| Crystal | Space group | System | Theory | Remark | Result |
|---|---|---|---|---|---|
| Nb | Im$\bar{3}$m, cubic | freestanding 1.32-nm-diameter nanowire oriented along the [100] direction, 25 atoms per repeat, 300 K, current along the wire, by projection on atomic spheres | r2SCAN | magnetic here, unlike the bulk, perhaps spuriously; functionals differ widely on its moments; the k-mesh may miscount a channel | share of the ballistic conductance (on the undercoordinated atoms) 73.0 % |
| Ir | Fm$\bar{3}$m, cubic | freestanding 3.11-nm-thick (111)-oriented thin film, 14 atomic layers, with 7.8 O atoms/nm² adsorbed in an ordered layer on the top face, 300 K, current along [10-1], by projection on atomic spheres | r2SCAN | - | share of the ballistic conductance (on the adsorbed O) 0.5 %; share of the ballistic conductance (layer 1 from the top) 6.6 %; share of the ballistic conductance (layer 2 from the top) 7.0 %; share of the ballistic conductance (layer 3 from the top) 6.4 %; share of the ballistic conductance (layer 4 from the top) 6.7 %; share of the ballistic conductance (layer 5 from the top) 7.1 % |
| AlIr | Pm$\bar{3}$m, cubic | freestanding 2.33-nm-thick (110)-oriented thin film, 11 atomic layers, 300 K, current along [001], by projection on atomic spheres | r2SCAN | - | share of the ballistic conductance (layer 1 from the top, Al/Ir) 17.2 %; share of the ballistic conductance (layer 2 from the top, Al/Ir) 11.0 %; share of the ballistic conductance (layer 3 from the top, Al/Ir) 7.5 %; share of the ballistic conductance (layer 4 from the top, Al/Ir) 5.7 %; share of the ballistic conductance (layer 5 from the top, Al/Ir) 5.7 %; share of the ballistic conductance (layer 6 from the top, Al/Ir) 5.9 % |
| W | Im$\bar{3}$m, cubic | freestanding 1.19-nm-thick (111)-oriented thin film, 13 atomic layers, 300 K, current along [10-1], by projection on atomic spheres | r2SCAN | - | share of the ballistic conductance (layer 1 from the top) 11.5 %; share of the ballistic conductance (layer 2 from the top) 6.4 %; share of the ballistic conductance (layer 3 from the top) 10.5 %; share of the ballistic conductance (layer 4 from the top) 7.2 %; share of the ballistic conductance (layer 5 from the top) 4.1 %; share of the ballistic conductance (layer 6 from the top) 8.4 % |
| AlCo | Pm$\bar{3}$m, cubic | freestanding 1.84-nm-thick (100)-oriented thin film, 13 atomic layers, both faces Al-terminated, 300 K, current along [010], by projection on atomic spheres | PBEsol | - | share of the ballistic conductance (layer 1 from the top, Al) 2.1 %; share of the ballistic conductance (layer 2 from the top, Co) 19.5 %; share of the ballistic conductance (layer 3 from the top, Al) 0.8 %; share of the ballistic conductance (layer 4 from the top, Co) 14.7 %; share of the ballistic conductance (layer 5 from the top, Al) 0.5 %; share of the ballistic conductance (layer 6 from the top, Co) 12.1 % |
| Pd2Si | P-62m | free-standing 0.9 nm thick (0001) film, 5 atomic layers, both faces Pd/Si-terminated and cut 1.75 Å above the next Pd/Si layer, 300 K, current along [11-20], by projection on atomic spheres | r2SCAN | - | share of the ballistic conductance (layer 1 from the top, Pd/Si) 21.6 %; share of the ballistic conductance (layer 2 from the top, Pd/Si) 18.0 %; share of the ballistic conductance (layer 3 from the top, Pd/Si) 20.7 % |
| Au | Fm$\bar{3}$m, cubic | freestanding 1.86-nm-thick (100)-oriented thin film, 9 atomic layers, 300 K, current along [011], by projection on atomic spheres | r2SCAN | - | share of the ballistic conductance (layer 1 from the top) 10.6 %; share of the ballistic conductance (layer 2 from the top) 10.7 %; share of the ballistic conductance (layer 3 from the top) 11.4 %; share of the ballistic conductance (layer 4 from the top) 11.6 %; share of the ballistic conductance (layer 5 from the top) 11.6 % |
| WC | P$\bar{6}$m2, hexagonal | freestanding 4.12-nm-thick (0001)-oriented thin film, 29 atomic layers, both faces W-terminated, 300 K, current along [11-20], by projection on atomic spheres | r2SCAN | - | share of the ballistic conductance (layer 13 from the top, W) 5.0 %; share of the ballistic conductance (layer 14 from the top, C) 1.0 %; share of the ballistic conductance (layer 15 from the top, W) 5.0 % |
| Cu | Fm$\bar{3}$m, cubic | freestanding 1.07-nm-thick (100)-oriented thin film, 6 atomic layers, with 7.8 F atoms/nm² adsorbed in an ordered layer on the top face, 300 K, current along [011], by projection on atomic spheres | r2SCAN | - | share of the ballistic conductance (layer 6 from the top) 15.9 % |
| Pt | Fm$\bar{3}$m, cubic | freestanding 3.05-nm-thick (110)-oriented thin film, 22 atomic layers, 300 K, current along [1-10], by projection on atomic spheres | PBEsol | - | share of the ballistic conductance (layer 7 from the top) 4.5 %; share of the ballistic conductance (layer 8 from the top) 4.5 %; share of the ballistic conductance (layer 9 from the top) 4.5 %; share of the ballistic conductance (layer 10 from the top) 4.4 %; share of the ballistic conductance (layer 11 from the top) 4.6 % |
| AlNi | Pm$\bar{3}$m, cubic | freestanding 3.04-nm-thick (110)-oriented thin film, 15 atomic layers, with 8.6 H atoms/nm² adsorbed in an ordered layer on the top face, 300 K, current along [001], by projection on atomic spheres | r2SCAN | - | share of the ballistic conductance (layer 12 from the top, Al/Ni) 6.7 %; share of the ballistic conductance (layer 13 from the top, Al/Ni) 7.1 %; share of the ballistic conductance (layer 14 from the top, Al/Ni) 7.2 %; share of the ballistic conductance (layer 15 from the top, Al/Ni) 8.8 % |
| Al$_2$Cu | I4/mcm, tetragonal | freestanding 1.35-nm-diameter nanowire oriented along the [100] direction, 60 atoms per repeat, as Al40Cu20, 300 K, current along the wire, by projection on atomic spheres | r2SCAN | partly reconstructed from the ideal cut; the k-mesh may miscount a channel | share of the ballistic conductance (on the undercoordinated atoms) 55.0 % |
| NiSi | Pnma, orthorhombic | freestanding 0.77-nm-thick (100)-oriented thin film, 12 atomic layers, both faces Si-terminated and cut 0.87 Å above the next Ni layer, with 5.4 O atoms/nm² adsorbed in an ordered layer on the top face, 300 K, current along [010], by projection on atomic spheres | r2SCAN | - | share of the ballistic conductance (layer 6 from the top, Ni) 11.7 %; share of the ballistic conductance (layer 7 from the top, Ni) 10.9 %; share of the ballistic conductance (layer 8 from the top, Si) 3.2 %; share of the ballistic conductance (layer 9 from the top, Si) 2.7 %; share of the ballistic conductance (layer 10 from the top, Ni) 13.2 %; share of the ballistic conductance (layer 11 from the top, Ni) 15.6 % |
| AlMo$_3$ | Pm$\bar{3}$n, cubic | freestanding 0.75-nm-thick (111)-oriented thin film, 11 atomic layers, both faces Al-terminated, 300 K, current along [10-1], by projection on atomic spheres | r2SCAN | very sensitive to the Fermi level | share of the ballistic conductance (layer 1 from the top, Al) 1.1 %; share of the ballistic conductance (layer 2 from the top, Mo) 26.1 %; share of the ballistic conductance (layer 3 from the top, Al) 0.6 %; share of the ballistic conductance (layer 4 from the top, Mo) 13.3 %; share of the ballistic conductance (layer 5 from the top, Al) 0.2 %; share of the ballistic conductance (layer 6 from the top, Mo) 18.7 % |
| TiSi$_2$ | Cmcm, orthorhombic | freestanding 0.53-nm-thick (001)-oriented thin film, 3 atomic layers, 300 K, current along [100], by projection on atomic spheres | r2SCAN | - | share of the ballistic conductance (layer 1 from the top, Ti/Si) 39.2 %; share of the ballistic conductance (layer 2 from the top, Ti/Si) 21.5 % |
| Mo | Im$\bar{3}$m, cubic | freestanding 1.78-nm-thick (110)-oriented thin film, 8 atomic layers, with 7.1 N atoms/nm² adsorbed in an ordered layer on the top face, 300 K, current along [1-1-1], by projection on atomic spheres | r2SCAN | - | share of the ballistic conductance (on the adsorbed N) 1.1 %; share of the ballistic conductance (layer 1 from the top) 14.1 %; share of the ballistic conductance (layer 2 from the top) 9.6 %; share of the ballistic conductance (layer 3 from the top) 9.6 %; share of the ballistic conductance (layer 4 from the top) 10.5 %; share of the ballistic conductance (layer 5 from the top) 11.4 % |
| Os | P6$_3$/mmc, hexagonal | freestanding 1.53-nm-diameter nanowire oriented along the [2$\bar{1}$$\bar{1}$0] direction, 36 atoms per repeat, 300 K, current along the wire, by projection on atomic spheres | r2SCAN | - | share of the ballistic conductance (on the undercoordinated atoms) 61.0 % |
| CoSi | P2$_1$3, cubic | freestanding 1.1-nm-thick (100)-oriented thin film, 20 atomic layers, both faces Co/Si-terminated and cut 0.87 Å above the next Co/Si layer, with 5.2 H atoms/nm² adsorbed in an ordered layer on the top face, 300 K, current along the more conductive in-plane <100> axis, by projection on atomic spheres | r2SCAN | magnetic here, unlike the bulk, perhaps spuriously; functionals differ widely on its moments | share of the ballistic conductance (layer 18 from the top, Si) 2.4 %; share of the ballistic conductance (layer 19 from the top, Si) 2.0 %; share of the ballistic conductance (layer 20 from the top, Co) 11.3 % |
| Ru | P6$_3$/mmc, hexagonal | freestanding 1.76-nm-thick (11$\bar{2}$0)-oriented thin film, 13 atomic layers, 300 K, current along [0001], by projection on atomic spheres | r2SCAN | magnetic here, unlike the bulk, perhaps spuriously; functionals differ widely on its moments | share of the ballistic conductance (layer 7 from the top) 7.2 % |
| Rh | Fm$\bar{3}$m, cubic | freestanding 1.06-nm-diameter nanowire oriented along the [111] direction, 42 atoms per repeat, 300 K, current along the wire, by projection on atomic spheres | r2SCAN | magnetic here, unlike the bulk, perhaps spuriously; functionals differ widely on its moments; the k-mesh may miscount a channel | share of the ballistic conductance (on the undercoordinated atoms) 74.0 % |
| CoSi$_2$ | Fm$\bar{3}$m, cubic | freestanding 2.97-nm-thick (111)-oriented thin film, 29 atomic layers, both faces Si-terminated and cut 1.53 Å above the next Si layer, 300 K, current along [10-1], by projection on atomic spheres | r2SCAN | - | share of the ballistic conductance (layer 19 from the top, Si) 1.1 %; share of the ballistic conductance (layer 20 from the top, Si) 1.1 %; share of the ballistic conductance (layer 21 from the top, Co) 8.7 %; share of the ballistic conductance (layer 22 from the top, Si) 1.2 %; share of the ballistic conductance (layer 23 from the top, Si) 1.1 %; share of the ballistic conductance (layer 24 from the top, Co) 8.0 % |
| Ag | Fm$\bar{3}$m, cubic | freestanding 3.08-nm-thick (100)-oriented thin film, 15 atomic layers, 300 K, current along [011], by projection on atomic spheres | r2SCAN | - | share of the ballistic conductance (layer 1 from the top) 5.9 %; share of the ballistic conductance (layer 2 from the top) 6.3 %; share of the ballistic conductance (layer 3 from the top) 6.9 %; share of the ballistic conductance (layer 4 from the top) 6.8 %; share of the ballistic conductance (layer 5 from the top) 6.9 %; share of the ballistic conductance (layer 6 from the top) 6.9 % |
| Ni2Si | Pnma | free-standing 0.35 nm thick (001) film, 6 atomic layers, both faces Ni-terminated and cut 0.64 Å above the next Si layer, 300 K, current along [010], by projection on atomic spheres | r2SCAN | - | share of the ballistic conductance (layer 1 from the top, Ni) 22.4 %; share of the ballistic conductance (layer 2 from the top, Si) 4.7 %; share of the ballistic conductance (layer 3 from the top, Ni) 22.8 % |
| AlRh | Pm$\bar{3}$m, cubic | freestanding 1.12-nm-thick (111)-oriented thin film, 13 atomic layers, both faces Al-terminated, 300 K, current along [10-1], by projection on atomic spheres | r2SCAN | - | share of the ballistic conductance (layer 1 from the top, Al) 4.7 %; share of the ballistic conductance (layer 2 from the top, Rh) 18.5 %; share of the ballistic conductance (layer 3 from the top, Al) 2.0 %; share of the ballistic conductance (layer 4 from the top, Rh) 11.7 %; share of the ballistic conductance (layer 5 from the top, Al) 1.1 %; share of the ballistic conductance (layer 6 from the top, Rh) 11.2 % |
| TiN | Fm$\bar{3}$m, cubic | freestanding 4.02-nm-thick (100)-oriented thin film, 19 atomic layers, 300 K, current along [011], by projection on atomic spheres | r2SCAN | - | share of the ballistic conductance (layer 7 from the top, Ti/N) 5.3 %; share of the ballistic conductance (layer 8 from the top, Ti/N) 5.3 %; share of the ballistic conductance (layer 9 from the top, Ti/N) 5.2 %; share of the ballistic conductance (layer 10 from the top, Ti/N) 5.3 % |
| IrSi | Pnma, orthorhombic | freestanding 0.55-nm-thick (100)-oriented thin film, 6 atomic layers, both faces Si-terminated and cut 1.00 Å above the next Ir layer, 300 K, current along [010], by projection on atomic spheres | r2SCAN | - | share of the ballistic conductance (layer 1 from the top, Si) 2.3 %; share of the ballistic conductance (layer 2 from the top, Ir) 45.7 %; share of the ballistic conductance (layer 3 from the top, Si) 1.9 %; share of the ballistic conductance (layer 4 from the top, Si) 1.9 %; share of the ballistic conductance (layer 5 from the top, Ir) 45.9 %; share of the ballistic conductance (layer 6 from the top, Si) 2.3 % |
| NiSi$_2$ | Fm$\bar{3}$m, cubic | freestanding 1.24-nm-thick (111)-oriented thin film, 12 atomic layers, both faces Si-terminated and cut 0.78 Å above the next Ni layer, with 8 Cl atoms/nm² adsorbed in an ordered layer on the top face, 300 K, current along [10-1], by projection on atomic spheres | r2SCAN | - | share of the ballistic conductance (layer 12 from the top, Si) 9.3 % |
| MoSi$_2$ | I4/mmm, tetragonal | freestanding 1.95-nm-thick (001)-oriented thin film, 15 atomic layers, both faces Si-terminated and cut 1.29 Å above the next Mo layer, 300 K, current along [010], by projection on atomic spheres | r2SCAN | - | share of the ballistic conductance (layer 7 from the top, Si) 0.4 %; share of the ballistic conductance (layer 8 from the top, Mo) 9.2 % |
| WSi$_2$ | I4/mmm, tetragonal | freestanding 0.68-nm-thick (110)-oriented thin film, 3 atomic layers, with 5.6 H atoms/nm² adsorbed in an ordered layer on the top face, 300 K, current along [1-1-1], by projection on atomic spheres | r2SCAN | - | share of the ballistic conductance (on the adsorbed H) 0.5 %; share of the ballistic conductance (layer 1 from the top, W/Si) 36.3 %; share of the ballistic conductance (layer 2 from the top, W/Si) 21.6 %; share of the ballistic conductance (layer 3 from the top, W/Si) 41.6 % |
| AlRu | Pm$\bar{3}$m, cubic | freestanding 1.05-nm-thick (110)-oriented thin film, 5 atomic layers, with 7.9 O atoms/nm² adsorbed in an ordered layer on the top face, 300 K, current along [001], by projection on atomic spheres | r2SCAN | magnetic here, unlike the bulk, perhaps spuriously; functionals differ widely on its moments | share of the ballistic conductance (on the adsorbed O) 1.2 %; share of the ballistic conductance (layer 1 from the top, Al/Ru) 19.1 %; share of the ballistic conductance (layer 2 from the top, Al/Ru) 20.5 %; share of the ballistic conductance (layer 3 from the top, Al/Ru) 16.0 %; share of the ballistic conductance (layer 4 from the top, Al/Ru) 21.2 %; share of the ballistic conductance (layer 5 from the top, Al/Ru) 22.0 % |
| Al | Fm$\bar{3}$m, cubic | freestanding 5.07-nm-thick (111)-oriented thin film, 22 atomic layers, 300 K, current along [10-1], by projection on atomic spheres | r2SCAN | - | share of the ballistic conductance (layer 1 from the top) 5.4 %; share of the ballistic conductance (layer 2 from the top) 4.8 %; share of the ballistic conductance (layer 3 from the top) 4.6 %; share of the ballistic conductance (layer 4 from the top) 4.4 %; share of the ballistic conductance (layer 5 from the top) 4.4 %; share of the ballistic conductance (layer 6 from the top) 4.4 % |
| TaP | I4$_1$md, tetragonal | freestanding 2.28-nm-thick (001)-oriented thin film, 16 atomic layers, unlike faces with the top one Ta-terminated, 300 K, current along the more conductive in-plane <100> axis, by projection on atomic spheres | r2SCAN | magnetic here, unlike the bulk, perhaps spuriously; functionals differ widely on its moments | share of the ballistic conductance (layer 13 from the top, Ta) 8.2 %; share of the ballistic conductance (layer 14 from the top, P) 1.6 %; share of the ballistic conductance (layer 15 from the top, Ta) 11.5 %; share of the ballistic conductance (layer 16 from the top, P) 7.2 % |